Calculated properties

According to DD-RSH-CAM, interstitial Au in orthorhombic Sb2Se3 (Pnma) (remark: this charge state isn't settled) has a distance from the Au atom to its nearest neighbour, Se (charge +3) of 2.53 Å, a distance from the Au atom to its nearest neighbour, Se (charge +1) of 2.40 Å and a distance from the Au atom to its nearest neighbour, Se (charge -1) of 2.69 Å.